Computed values

Task: estimate the PET-MAD-S 1.6 (machine-learned potential) result for rock-salt NbC(001) surface (11.2 Å thin film).
Answer: surface energy per unit area 1.5 J/m2
As measured, NbC (Fm-3m) has a mean surface energy of 2.35 J/m².

Q: What does PET-OMAD-S (machine-learned potential) give for the (11-20) surface of wurtzite CdS (space group P63mc) (10.3 Å film)?
A: The surface energy per unit area is 0.4 J/m2.